monoclinic hafnia in P2₁/c, #14, Mg–Li complex (Mg_Hf–Liᵢ), most stable geometry for each charge state by DD-r2SCAN (remark: not checked against measurements) => lowest principal value of the elastic dipole (positive if it expands the crystal) (charge -1, Fermi level at the valence band top) -3.7 eV, middle principal value of the elastic dipole (positive if it expands the crystal) (charge -1, Fermi level at the valence band top) 0.9 eV, highest principal value of the elastic dipole (positive if it expands the crystal) (charge -1, Fermi level at the valence band top) 7.5 eV